First-principles data

Compound; Symmetry; System; Functional; Average DOS within approximately ±0.4 eV of the Fermi level [states/eV per atom]; E_strained − E_unstrained [meV atom⁻¹]; σ_uniaxial (tensile > 0) [GPa]
WMoAl10; P312; +0.75% axial strain in the [1-100] direction; r2SCAN; 0.168; 0.630; 1.787